Simulation summary

YNbP2 [R-3m], on the lattice of YHfP2 by WC → electronic DOS in a window of about ±0.2 eV centered on the Fermi energy 0.428 states/eV per atom, average Fermi velocity 4.023 10⁵ m/s
Cu5InF8 [I-4] by vdW-DF2 (remark: doubtful: it relaxed to a cell whose proportions differ from the given one's by over 8%) → electronic DOS in a window of about ±0.4 eV centered on the Fermi energy 0.915 states/eV per atom